First-principles data

Within r²SCAN+U, NaV(SO4)F2 (#11) is found to have an enthalpy of formation of -2.3 eV atom⁻¹.

HfMnNiZn2Ge4 (P3m1) was studied in r2SCAN, where its enthalpy of formation equals -0.3 eV atom⁻¹.

Within r2SCAN, MgSi2P2S2 (#43) is found to have an enthalpy of formation of -0.7 eV atom⁻¹.

CoRuO2(BO3) (#14) was studied in r²SCAN+U, where its enthalpy of formation equals -1.7 eV atom⁻¹.

Within r²SCAN+rVV10, Ag5AlS4 (#4) is found to have an enthalpy of formation of -0.4 eV atom⁻¹.

PNO5 (Pmna) was studied in r²SCAN+rVV10, where its enthalpy of formation equals -1.1 eV atom⁻¹.

Within r2SCAN, CaSc2Ni (#26) is found to have an enthalpy of formation of -0.2 eV atom⁻¹.

Within r²SCANh, BiTa7O19 (P-6c2) is found to have an enthalpy of formation of -3.0 eV atom⁻¹.

Within r²SCAN+rVV10, HgAlSiSb3 (#156) is found to have an enthalpy of formation of 0.0 eV atom⁻¹.

Within r2SCAN, Ir2SiO6 (#62) is found to have an enthalpy of formation of -1.4 eV atom⁻¹.

La2MoN3 (#12) was studied in r2SCAN, where its enthalpy of formation equals -1.3 eV atom⁻¹.

Ag3GaI4 (#186) was studied in r²SCAN+rVV10, where its enthalpy of formation equals -0.2 eV atom⁻¹.